Computed values

PBEsol gives ScPdAu$_4$ (C2/m) a lowest optical phonon frequency at Γ (imaginary shown as negative) of 69.50 cm-1. rMS-RPBEl gives the V$_{Zn}^{×}$ defect in RuCuZn$_2$ (P4/mmm) (supercell of 32 atoms) a D(E) averaged from about 0.4 eV below to about 0.4 eV above E$_F$ of 0.450 states/eV per atom. PBEsol gives a (110)-oriented Co$_3$Al surface (Fm$\bar{3}$m) (4.0 Å thin film) a net spin moment of 1.03 Bohr magnetons per atom. HSE06 gives a slab cut parallel to the (111) plane of YbTl$_3$ (approximately 8 Å thick) an electron work function of 3.54 eV.